Simulation summary

- low-cristobalite SiO₂(101) (single-silanol coverage: 4.9 nm⁻²), band of the bend of OH bonded to Hf and Zr (the highest in wavenumber of 3 such; one mode per cell) at the reacting site after the step Zr-O-H* + HfCl4 → Zr-O-HfCl3* + HCl (earlier: ZrCl4 binds at O-H and loses Cl as HCl, then H2O replaces the grafted group's Cl with OH, releasing HCl (three times)), 1.6 nm² cell: GGA-PBEsol (remark: not checked against measurements; the product may have lower forms; rough, from few k-points) sum of the two in-plane components of the infrared intensity per cell 380 km/mol
- dimerized Si(100)-(2×1) slab with one Si–OH and one Si–H bond per dimer (all Si–OH on the same side of the row), band of the antisymmetric Hf-O stretch of O bonded to Hf and Si (mixed with the Si-O stretch of O bonded to Hf and Si; one mode per cell) at the reacting site after the step O-H* + O-HfCl3* → (O)2HfCl2* + HCl (earlier: HfCl4 binds at O-H and loses Cl as HCl), 1.2 nm² cell: GGA-PBEsol (remark: not checked against measurements; the product may have lower forms; rough, from few k-points) sum of the two in-plane components of the infrared intensity per cell 100 km/mol